InKSe(001) surface in Cmcm, thickness t = 13.0 Å
functional: optB88-vdW
ionization potential: 3.7 eV

Mo$_{5}$Si$_{3}$ in C2/c
functional: DFT (r2SCAN)
unit cell dimension a: 10.81 Å
lattice parameter b: 9.643 Å
c-axis length: 4.893 Å

CuPt$_{5}$P in P4/mmm, neutral N interstitial, calculated in a cell of 28 atoms
functional: MGGAC
average DOS within approximately ±0.4 eV of the Fermi level: 0.534 states/eV per atom

Lu$_{2}$CaO$_{4}$ in Fd-3m, neutral O vacancy, 28-atom cell, chemical potentials of the pure elements
functional: MACE-MPA-0 (machine-learned potential)
defect formation energy: 7.2 eV

InCuAg$_{4}$(11-20) surface in P3m1, thickness t = 8.8 Å
functional: DFT (r2SCAN)
mean distance to the closest neighbouring atom: 2.682 Å
film thickness (nucleus to nucleus): 8.546 Å
minimum interatomic distance: 2.405 Å

Ga$_{4}$Mn$_{3}$(0001) surface in R-3m, thickness t = 6.5 Å
functional: PET-OMat-S (machine-learned potential)
surface energy γ: 1.1 J m⁻²

Mn$_{2}$Na$_{3}$SbO$_{6}$ in C2/m
functional: HSEsol
calculated largest gap near E$_{F}$: 2.646 eV
calculated HOMO-LUMO energy gap ΔE$_{HL}$: 2.646 eV
highest spin magnetic moment among all atomic sites: 4.429 μB

MoCa$_{2}$O$_{5}$(100) surface in C2, thickness t = 8.6 Å
functional: DFT-LDA
ionization potential: 5.5 eV